DFT results

r2SCAN+U predicts that RbNiC2O6 [C2/c, No. 15] has a quadrupole coupling size (Ni) of 16.4 MHz, a highest NQR line (Ni) of 8.22 MHz, a field gradient Vzz (C) of 2.79 ×10²¹ V/m² and a field gradient's asymmetry (C) of 0.04. r2SCAN meta-GGA gives WAs2 [C2/m, No. 12] a unscreened plasma energy of free electrons of 3.08 eV, a least unscreened plasma energy over polarisations of 2.24 eV, a sunlight absorbed by an opaque piece of 53 %, a daylight through a 10 nm film of 25 %, a width of hyperbolic range of 0.00 eV and a mean interband ε2 from 800 to 2500 nm of 20.